PET-OMAD-S (machine-learned potential) run on α-molybdenum disilicide (space group #139), at 12 GPa finished: lowest optical phonon at the zone centre (negative if imaginary) = 305.8 cm⁻¹
GW (G₀W₀@PBE) run on GaAlPAs (space group #25), +1% biaxial strain in the (001) plane finished: calculated smallest direct gap = 1.981 eV
PBE run on Au₃CuSn₄ (space group #10), -1.6% biaxial strain in the (010) plane finished: density of states within about 0.2 eV of the Fermi level = 0.345 states/eV per atom, energy relative to the unstrained cell = 3.596 meV/atom, mean in-plane stress, positive in tension = -1.615 GPa
PBE run on Li₆ZnO₄ (space group #137), +1% biaxial strain in the (001) plane (remark: without LO-TO splitting) finished: top optical phonon = 664 cm-1
PBE+U run on LiVOF₃ (space group #4) finished: largest spin moment on one atom = 1.080 μB
LDA run on titanium monosilicide (space group #194) (remark: doubtful) finished: density of states within about 0.2 eV of the Fermi level = 0.579 states/eV per atom
PBEsol run on half-Heusler TiNiSi finished: density = 5.327 g/cm³, mean distance to the nearest neighbour = 2.389 Å, lattice constant a = 5.517 Å, mean distance from the Ti site to its 4 nearest neighbours = 2.389 Å
HSE06@PBE run on SnGe₂Si₃N₈ (space group #6) finished: calculated smallest direct gap = 4.026 eV
EAM (force field) run on Al₂AgCu (space group #187) (remark: doubtful: it relaxed to a cell whose proportions differ from the given one's by over 8%) finished: elastic constant C44 = 22.54 GPa, Poisson's ratio (Hill average) = 0.369, longitudinal speed of sound in a polycrystal = 4.934 km/s, transverse speed of sound in a polycrystal = 2.248 km/s, elastic Debye temperature = 302.0 K
r2SCAN run on Nb₄C₃Si MAX phase, -1% uniaxial strain along [0001] (remark: doubtful) finished: density of states within about 0.4 eV of the Fermi level = 0.366 states/eV per atom, energy relative to the unstrained cell = 1.078 meV/atom
HSE06 run on alpha-germanium telluride (space group #160) finished: calculated band gap = 0.6 eV; vs measured: optical gap 0.5 eV
PBE run on zirconium diselenide, 2D slab, +2.4% uniaxial strain along a shortest lattice vector, other dimensions held finished: ionization energy = 5.7 eV